DFT results

Calculations on the reaction Ru(dmpd)2* + H* → Ru(dmpd)* + Hdmpd* on Ru(0001) (Hdmpd: 2,4-dimethyl-1,3-pentadiene, dmpd: 2,4-dimethylpentadienyl) with rev-vdW-DF2 (remark: this method missed its lab check; the saddle is only one stage's, and another may be higher; DFT didn't follow the whole path) yield a barrier height from the separately adsorbed reactants of 0.90 eV.
Calculations on the reaction Ir(acac)* + O* → Ir(CH3C(O)CC(CH3)O)* + OH* on Ir(111) (acac: acetylacetonate) with r2SCAN+rVV10//rev-vdW-DF2 (remark: the same calculation in rev-vdW-DF2 missed its lab check) yield a barrier height from the separately adsorbed reactants of 1.00 eV.
With RPBE//rev-vdW-DF2, we obtain for CH3CHC(O)CHCHCCH* + O* -> CH2CHC(O)CHCHCCH* + OH* on Mo (110) a barrier height from the separately adsorbed reactants of 1.52 eV.
Calculations on the reaction cyclo[CH2CHCHCHCH2CHCHCH]* + O* → cyclo[CCHCH2CHCHCHCH2CH]* + OH* on Rh(111) with rev-vdW-DF2 (remark: this method missed its lab check) yield a barrier height from the separately adsorbed reactants of 1.54 eV.